Ti2V5W5Cd6 (Amm2) by r2SCAN -> mass per unit volume 10.54 g/cm³, formation energy with respect to competing phases 24 meV per atom, cohesive energy 4.43 eV per atom, density of states at the Fermi level 0.59 per eV per atom
Al7Cr3Te14 (P3) by r2SCAN+rVV10 -> mass per unit volume 4.91 g/cm³, formation energy with respect to competing phases 25 meV per atom, cohesive energy 3.50 eV per atom, density of states at the Fermi level 0.22 per eV per atom
rhombohedral Sn₃GeO₆ (No. 146) by r2SCAN -> mass per unit volume 5.27 g/cm³, formation energy with respect to competing phases 57 meV per atom, cohesive energy 4.70 eV per atom
Ni12Zn9Sn2Ge (P-3m1) by r2SCAN -> mass per unit volume 9.04 g/cm³, formation energy with respect to competing phases 46 meV per atom, cohesive energy 3.51 eV per atom, density of states at the Fermi level 0.52 per eV per atom
orthorhombic Au₂CuTi₃ (No. 51) by r2SCAN -> mass per unit volume 10.41 g/cm³, formation energy with respect to competing phases 34 meV per atom, cohesive energy 4.47 eV per atom, density of states at the Fermi level 0.64 per eV per atom
orthorhombic Hf₈HgGa₂C₄Bi₄ (No. 25) by r2SCAN+rVV10 -> mass per unit volume 11.12 g/cm³, formation energy with respect to competing phases 36 meV per atom, cohesive energy 6.01 eV per atom, density of states at the Fermi level 0.29 per eV per atom
Ta6Co8Be15 (Fm-3m) by r2SCAN -> mass per unit volume 9.38 g/cm³, formation energy with respect to competing phases -11 meV per atom, cohesive energy 5.20 eV per atom, density of states at the Fermi level 0.65 per eV per atom
triclinic NbCuO₃ (No. 2) by r2SCAN+U -> mass per unit volume 5.02 g/cm³, formation energy with respect to competing phases 19 meV per atom
tetragonal Ru₈Sc₁₀Ba₃ (No. 123) by r2SCAN -> mass per unit volume 5.15 g/cm³, formation energy with respect to competing phases 46 meV per atom, cohesive energy 5.05 eV per atom, density of states at the Fermi level 0.71 per eV per atom
orthorhombic ZnBa₂P₂ (No. 72) by r2SCAN -> mass per unit volume 4.65 g/cm³, formation energy with respect to competing phases -53 meV per atom, cohesive energy 3.57 eV per atom
monoclinic SnClF₂ (No. 8) by r2SCAN+rVV10 -> mass per unit volume 4.24 g/cm³, formation energy with respect to competing phases 3 meV per atom, cohesive energy 3.81 eV per atom
3R-MoS2 (R3m) by r2SCAN+rVV10 -> mass per unit volume 4.92 g/cm³, formation energy with respect to competing phases -257 meV per atom, cohesive energy 5.02 eV per atom [experiment: density 5.0098 g/cm³ (3R, single crystal); MoS2 (P63/mmc): cohesive energy 5.18 eV per atom]